DFT results

WC run on Ga2AlAsSb2(100) (space group Imm2), slab thickness = 4.3 Å (remark: doubtful: it includes the strain energy of another functional's geometry) finished: surface energy per unit area = 0.54 J/m²
PBEsol run on NiB (space group Cmcm), (001) surface, 6.0 Å film (remark: doubtful: it includes the strain energy of another functional's geometry) finished: surface energy per unit area = 2.85 J/m²